Calculated properties

Within DFT-r2SCAN, Ti at the coincidence boundary between Mo (110) and 3C-SiC (111) terminated by Si (one solute atom per 0.84 nm², with SiC strained 2.3% and 0.2% to fit a 6:5 surface-cell match at 19.5° rotation) (remark: not checked against measurements; an idealized interface, with no sites tried inside the SiC) is found to have an E_seg^FS, solute from a bulk substitutional site in Mo to the Mo fracture surface (negative = binding) of -0.13 eV. Within DFT-r2SCAN, Al at the Σ13 (510)[001] symmetric tilt grain boundary in bcc Mo (one segregated atom for every 0.76 nm² of boundary) (remark: not checked against measurements) is found to have a surface segregation energy from a substitutional site in bulk Mo, solute left at its as-cleaved site (negative if bound) of -1.22 eV. Ti-segregated Mo(110)/TiN(001) coincidence interface (one solute atom per 0.84 nm², with TiN strained -1.9% and -4.1% to fit a 12:10 surface-cell match at 26.2° rotation) was studied in DFT-r2SCAN (remark: not checked against measurements; an idealized interface, with no sites tried inside the TiN; the fracture surfaces are metastable), where its free-surface segregation energy, solute on the TiN fracture surface, referenced to a substitutional site in bulk molybdenum (negative if bound) equals 3.56 eV. Within DFT-r2SCAN, W at the Mo/TaN coincidence phase boundary, (110) plane of Mo against the Ta-terminated (0001) plane of WC-type TaN (one solute atom per 1.05 nm², with TaN strained 1.4% and -0.7% to fit a 15:14 surface-cell match at 0.4° rotation) (remark: not checked against measurements; an idealized interface, with no sites tried inside the TaN; the host has moments that may be an artifact) is found to have an E_seg^FS, solute from a bulk substitutional site in Mo to the Mo fracture surface (negative = binding) of 0.01 eV. Within DFT-r2SCAN, F at the coincidence interface of Mo(110) with O-terminated α-quartz SiO2(0001) (one solute atom per 1.19 nm², matched at 17:6 surface cells, rotated by 4.7°, SiO2 strained by -0.9% and -4.3%) (remark: not checked against measurements; an idealized interface, with no sites tried inside the SiO2; the partner has distorted; the conductor would break within itself first; the fracture surfaces are metastable; the bare oxygen-rich face may have a lower form) is found to have an E_seg^FS, solute from a bulk substitutional site in Mo to the Mo fracture surface (negative = binding) of -5.79 eV.